{"compound": "In9AlGa2Te3Se9", "space_group": "#157", "method": "LDA", "remark": "doubtful: it includes the strain energy of another functional's geometry", "energy of mixing from In3GaTeSe3 and In3AlTeSe3 in the P3m1 structure [meV/atom]": -0.472}